DFT results

Task: estimate the DD-RSH-CAM result for RbKNaCuF$_6$ (space group #216).
Answer: magnetic moment per atom 0.20 μ_B/atom

Q: What does LDA give for the (100) surface of D022 VPt3 (space group I4/mmm) (3.8 Å film)?
A: The magnetic moment per atom is 0.00 μ_B/atom.

Q: What does AM05 give for a (10-10) slab of intermetallic MnCo (space group #164) (6.3 Å thick film) (remark: doubtful)?
A: The magnetic moment per atom is 0.78 μ_B/atom.

Q: What does r2SCAN give for a (11-20) slab of KIrF$_6$ (potassium iridium fluoride) (space group #166) (11.4 Å thick film)?
A: The magnetic moment per atom is 0.25 μ_B/atom.